With r2SCAN+rVV10, we obtain for SiMeCl3 adsorbed on amorphous SiO2 with 4.1 OH per nm² (0.69 intact molecules per nm²) (remark: this method missed its lab check; one small patch, and a learned potential made the glass; the surface is metastable, as it has a lower form) an adsorption energy E_ads (negative = exothermic) of -0.70 eV.